## amorphous In-Ga-Zn oxide (In:Ga:Zn = 3:1:1), O atom (neighbours Zn at 1.91 Å (which has 4 O), In at 2.04 Å (4 O), In at 2.11 Å (5 O); 2.33 Å from the defect) at an O vacancy (charge 0; the missing O was bonded to 2 In and 2 Zn; nearest metals Zn at 1.5 Å, In at 1.9 Å, In at 2.3 Å, Zn at 2.3 Å and Zn at 3.5 Å)
LAK ΔSCF on r2SCAN geometries results
remark: not checked against measurements; a learned potential made the glass; it may ionize in a larger cell
O 1s core-level binding energy shift relative to the O average in the defect-free film: 0.13 eV

## Si(001)/SiO2/Hf0.5Zr0.5O2 stack, O atom (bonded to 1 H at 0.97 Å, 1 Si at 1.70 Å and 1 Zr at 2.22 Å; bonded to the added H; 2.3 Å into the amorphous SiO2 from the SiO2/Hf0.5Zr0.5O2 interface nearest the channel's lower face) at interstitial H (charge +1; 2.8 Å into the amorphous SiO2 from the SiO2/Hf0.5Zr0.5O2 interface nearest the channel's lower face) in a stack
r2SCAN ΔSCF on HSE06 geometries results
remark: atoms' shifts narrowly missed their lab check; one small model of the interface
E_B(O 1s) − mean E_B(O 1s, interior of defect-free a-SiO2 on the upper channel face): 1.45 eV

## (101)-oriented α-cristobalite SiO2 with a single-silanol surface concentration of 4.9 × 10¹⁴ cm⁻², O atom (in C12H21O5Ti; bonded to C and Ti; accepting an H bond from O; one of 2 alike) of the adsorbed product of the step O-Ti(C5Me5)(OMe)2* + O3 → O-Ti(OMe)2(C5Me5O3)* (earlier: Ti(C5Me5)(OMe)3 binds at O-H and loses OMe as MeOH), adsorption density 0.61 nm⁻²
HSE06 ΔSCF on r2SCAN+rVV10 geometries results
remark: not checked against measurements; the product may have lower forms
core-level O 1s binding-energy shift (relative to O bonded to C and Ti in gaseous Ti(C5Me5)(OMe)3): 0.92 eV

## amorphous In-Ga-Zn oxide (In:Ga:Zn = 4:1:1), O atom (neighbours Ga at 1.87 Å (which has 4 O), Ga at 1.98 Å (4 O), Zn at 2.05 Å (3 O), In at 2.18 Å (5 O); 2.54 Å from the defect) at an O vacancy (charge 0; the missing O was bonded to 2 In, 1 Ga and 1 Zn; nearest metals Zn at 1.7 Å, Ga at 1.7 Å, In at 2.4 Å, In at 2.4 Å and Ga at 3.3 Å)
LAK ΔSCF on r2SCAN geometries results
remark: not checked against measurements; a learned potential made the glass
O 1s core-level binding energy shift relative to the O average in the defect-free film: 0.94 eV

## C-type Y2O3, Zr_Y-Zr_Y pair, charge 0, on the Y site with 6 O at 2.25 to 2.33 Å, atom: O with 2 Zr at 2.15 Å and 2 Y at 2.26 to 2.33 Å, 2.2 Å from the defect
r2SCAN ΔSCF results
remark: such values missed their lab check
ΔE_B(O 1s) relative to the perfect crystal: 0.37 eV
initial-state O 1s binding-energy shift with respect to the pristine crystal: 0.52 eV
ΔE_B(O 1s) due to final-state effects (vs. the pristine host): -0.15 eV

## monoclinic HfO2 in P21/c, Sr on Hf's site next to a vacancy of O, charge -2, on the O site with 3 Hf at 2.04 to 2.14 Å, atom: O with 2 Hf at 1.95 to 2.04 Å and 1 Sr at 2.28 Å, 2.3 Å from the defect
HSE06 ΔSCF on r2SCAN geometries results
remark: such values missed their lab check
ΔE_B(O 1s) relative to the same site in the perfect lattice: -1.12 eV
O 1s BE shift referenced to the mean over O sites in the pristine host: -1.38 eV

## In-Ga-Zn oxide (amorphous, 1:2:1 metal atomic ratio), O atom (of those within 4 Å) whose 1s level changes most at an O vacancy holding two H (charge 0)
r2SCAN ΔSCF results
remark: not checked against measurements; a learned potential made the glass; some sites include a lasting rearrangement of the glass
mean O 1s binding energy of 8 sites minus that of all O atoms in the defect-free film: -0.34 eV
shift in O 1s core-electron binding energy (ΔCEBE) from the O average of the film without defects, minimum of 8 sites: -0.78 eV
XPS binding-energy shift of O 1s from the oxygen average in the defect-free film (highest value among 8 sites): 0.27 eV
intersite spread in the chemical shift of the O 1s photoelectron binding energy (1σ, 8 sites): 0.40 eV

## amorphous In-Ga-Zn oxide (In:Ga:Zn = 5:1:6), O atom (neighbours In at 2.12 Å (which has 5 O), In at 2.15 Å (6 O), In at 2.21 Å (3 O); 3.06 Å from the defect) at an O vacancy with one H 2.1 Å away (charge -1; as H on metal; the missing O was bonded to 2 In and 2 Zn; the metals nearest to the vacant site are In at 1.4 Å, Zn at 2.2 Å, Zn at 2.6 Å, Zn at 2.7 Å and In at 2.7 Å)
r2SCAN ΔSCF results
remark: not checked against measurements; a learned potential made the glass; the structure isn't a minimum in HSE06; it may ionize in a larger cell; metals trap two of the electrons, and in HSE06 such forms are almost never as stable as charge +1; without the cell's charged background, about 0.2 eV higher per unit of positive charge
O 1s core-level binding energy shift relative to the O average in the defect-free film: -0.67 eV